Calculated properties

With WC, we obtain for Ga<sub>4</sub>ScAl<sub>3</sub>O<sub>12</sub> (P1) (remark: doubtful: it includes the strain energy of another functional's geometry) an alloy formation enthalpy from the Cm parent compounds GaAlO<sub>3</sub> and GaScO<sub>3</sub> of -6.681 meV atom⁻¹.
Calculations on Ga<sub>2</sub>ScAlO<sub>6</sub> (P1) with GGA-PBEsol yield an alloy formation enthalpy from the Cm parent compounds GaAlO<sub>3</sub> and GaScO<sub>3</sub> of 3.832 meV atom⁻¹.